{"compound": "TS1 structure for attack of HF on In(NH2)2(NH3)-NHIn(NH2)2(NH3) (a molecular model of InN) leading to In–N cleavage in water", "system": "3 further explicit waters, etchant at 1 mol/L, a path on which the metal first binds the new group; at this point: In-F forms", "method": "B3LYP-D4/C-PCM", "In–N_LG distance (LG: leaving group) [angstrom]": 2.184, "absolute value of the imaginary frequency [1/cm]": 81, "In···F distance for the bond being formed [angstrom]": 2.693, "angle between the forming bond and the leaving-group bond [deg]": 78}
{"compound": "gas-phase ligand exchange In(CH3)3 + Si(CH3)3(N(CH3)2) → In(N(CH3)2)(CH3)2 + Si(CH3)4", "method": "ωB97X-D3(BJ)", "length of the newly formed In–N bond in the first product [angstrom]": 2.02, "Mayer bond order of the new In-N bond in the first product": 0.99, "Hirshfeld charge of In in the first product [e]": 0.60, "r(Si–C) for the bond formed in the second product [angstrom]": 1.88, "Si-C Mayer BO (bond formed, product 2)": 1.12, "q_Hirshfeld(Si) in product 2 [e]": 0.39}